First-principles data

formula	space group	system	method	remark	result
Ga$_2$PSb	No. 156	constrained to the Ga$_2$AsSb lattice	WC	-	density of states at the Fermi level 0.083 states/eV per atom
Ag$_2$CaNI	No. 123	constrained to the Na$_2$CaNI lattice	PBE	-	density of states at the Fermi level 0.081 states/eV per atom
Ni$_4$GeSi$_3$	No. 6	at 16 GPa	PBE	-	density of states at the Fermi level 0.245 states/eV per atom
tetragonal NbHfPb2O6	P4/mmm, #123	+0.5% strain applied along the [001] axis	PBEsol	-	density of states at the Fermi level 0.406 states/eV per atom; strain-induced change in total energy 0.230 meV atom⁻¹; uniaxial stress (tension positive) 1.366 GPa
Gd$_2$Au$_2$GaSb	No. 187	-	PBEsol	-	density of states at the Fermi level 0.418 states/eV per atom; highest spin moment of any atom 6.969 Bohr magnetons
niobium disulphide (NbS$_2$)	-	two-dimensional (2D) nanosheet, in-plane ε$_{xx}$ = ε$_{yy}$ = +1%	PBE	-	density of states at the Fermi level 0.933 states/eV per atom; average in-plane stress (tensile positive) 1.444 N/m
FeIr3Sn4	R3	-	PBEsol	not the ground state	density of states at the Fermi level 0.618 states/eV per atom; degree of spin polarisation around E$_F$ -68.47 %; highest spin moment of any atom 1.667 Bohr magnetons
NbSn$_2$S$_3$Se$_3$	No. 156	-4.5% biaxial strain in (0001), no Poisson relaxation	LDA	-	density of states at the Fermi level 0.240 states/eV per atom
AgCuAl$_2$	No. 10	-2.4% (001) biaxial strain	rev-vdW-DF2	-	density of states at the Fermi level 0.315 states/eV per atom; avg. Fermi velocity v$_F$ 9.256 10⁵ m/s; strain-induced change in total energy 6.292 meV atom⁻¹; average in-plane normal stress (+ tensile, − compressive) -2.223 GPa
Zr$_4$In$_2$BO	No. 164	constrained to the Ti$_4$In$_2$BO lattice	PBEsol	-	density of states at the Fermi level 0.494 states/eV per atom
Ni$_2$AgSn	No. 225	constrained to the Ni$_2$PdSn lattice	WC	-	density of states at the Fermi level 0.548 states/eV per atom; avg. Fermi velocity v$_F$ 6.353 10⁵ m/s
MnSiS$_3$	-	two-dimensional (2D) nanosheet	LDA	-	density of states at the Fermi level 0.439 states/eV per atom; degree of spin polarisation around E$_F$ -40.38 %; highest spin moment of any atom 2.228 Bohr magnetons
MgP$_2$TiTe$_6$	No. 5	-	PBE+D3(BJ)	not the ground state	density of states at the Fermi level 0.558 states/eV per atom; degree of spin polarisation around E$_F$ 47.89 %; highest spin moment of any atom 0.455 Bohr magnetons
LaYPt$_4$Ga$_4$	No. 99	+2% (001) biaxial strain	PBEsol	doubtful	density of states at the Fermi level 0.668 states/eV per atom; strain-induced change in total energy 3.666 meV atom⁻¹
Cu$_5$NiSn$_2$	No. 38	at 5 GPa	PBE	-	density of states at the Fermi level 0.379 states/eV per atom
WC-type vanadium mononitride	No. 187	-	r2SCAN	-	density of states at the Fermi level 0.090 states/eV per atom
LiVSe$_2$	No. 166	at 6 GPa	PBE	-	density of states at the Fermi level 1.252 states/eV per atom; avg. Fermi velocity v$_F$ 0.935 10⁵ m/s; degree of spin polarisation around E$_F$ 99.06 %; highest spin moment of any atom 1.755 Bohr magnetons
PtNiGe$_2$	No. 31	uniaxial strain ε = +1% along [001]	PBE	-	density of states at the Fermi level 0.339 states/eV per atom; strain-induced change in total energy 0.471 meV atom⁻¹; uniaxial stress (tension positive) 1.081 GPa
Ti$_3$NiSi$_4$	No. 6	-	PBE	-	density of states at the Fermi level 0.481 states/eV per atom
IrRh$_3$	No. 187	-	PBE	-	density of states at the Fermi level 1.286 states/eV per atom
Sc$_2$Zn$_2$CP$_2$	No. 187	-2.4% (0001) biaxial strain	PW91	-	density of states at the Fermi level 0.186 states/eV per atom
indium(III) bromide (InBr$_3$)	No. 164	at 12 GPa	r2SCAN+D3(BJ)	-	density of states at the Fermi level 0.077 states/eV per atom
HfTi$_2$NiSi$_4$	No. 6	-	r2SCAN	-	density of states at the Fermi level 0.528 states/eV per atom
Mo$_4$HgPb	No. 12	at 12 GPa	r2SCAN	-	density of states at the Fermi level 0.623 states/eV per atom